DFT results

Calculations on Ru substituting for Fe (next to 8 Fe) in D03 Fe3Ga (space group Fm-3m) (1 in 24) with r2SCAN (remark: doubtful) yield a substitution energy E_sub of 0.33 eV.
Calculations on BaMo6Te8 (space group #148) with HSE06 (remark: doubtful: the average over energy may be far from the value at the Fermi level itself, and can even change the other way) yield an electronic DOS in a window of about ±0.4 eV centered on the Fermi energy of 0.285 states/eV per atom.
With HISS+SOC, we obtain for a neutral S vacancy (next to 3 Mg and 3 Pb) in MgPb2S2Se (space group P3m1) (24-atom cell) a calculated largest E_g near the Fermi energy of 0.418 eV and a calculated energy separation between the highest filled and lowest empty states of 0.418 eV.
With MACE-MPA-0 (machine-learned potential), we obtain for WRh8 (space group #139) a compression modulus of 282 GPa.
Calculations on Cs2NbCl4Br2 (space group #139) with r2SCAN yield a formation energy of -1.85 eV atom⁻¹.
Calculations on the (10-10) surface of Y2Rh3Si (space group #194) (film 14.2 angstroms in thickness) with HSE06 yield an electronic DOS in a window of about ±0.2 eV centered on the Fermi energy of 0.421 states/eV per atom.
Calculations on Ga3AlN2P2 (space group R3m) with PBEsol yield an electronic DOS in a window of about ±0.2 eV centered on the Fermi energy of 0.083 states/eV per atom.
Calculations on Li5ZnCu (space group #5) with PBEsol yield a cell volume per atom of 14.9 Å³/atom.